First-principles data

At the HSE level, Tl2YAcSe4 (space group P2/m) shows a calculated direct band gap of 2.11 eV, a calculated electronic band gap Eg with SOC included of 1.85 eV and a calculated minimum direct band gap with spin-orbit coupling of 2.02 eV.
At the r²SCAN level, Y2RhPt (space group Pmc21) shows an electronic DOS at the Fermi energy of 0.49 per eV per atom.